LuMnGe$_{2}$ in Cmmm was studied in PBE, where its magnetization M equals 0.29 μ_B/atom.
Within PBE+U, BiFeTa$_{2}$O$_{8}$ in Cm (+2% axial strain along [010] at fixed cross-section) is found to have a magnetization M of 0.42 μ_B/atom.
Within PBE, YFe2NiGa6 in Pmmn is found to have a magnetization M of 0.34 μ_B/atom.
Within r2SCAN, Ba$_{2}$Mg$_{2}$MnF$_{10}$ in C2/m is found to have a magnetization M of 0.00 μ_B/atom.